Simulation summary

| Formula | Symmetry | Theory | ΔE_f [eV/atom] |
|---|---|---|---|
| I₂LaLi | R3̄m | r²SCAN+rVV10 | -1.28 |
| As₄Mn₄Th | P2/m | DFT-r2SCAN | -0.65 |
| AlCu₂RuSi | P4/mmm | DFT-r2SCAN | -0.39 |
| KPSn | P3m1 | DFT-r2SCAN | -0.45 |
| BaNa₄Te₂ | R3̄m | r²SCAN+rVV10 | -0.99 |
| O₈PbSnW₂ | C2 | r²SCAN+rVV10 | -2.05 |
| Li2TiS3 | Fddd | r²SCAN+rVV10 | -1.56 |
| N₄NaZr₃ | Pm3̄m | DFT-r2SCAN | -1.57 |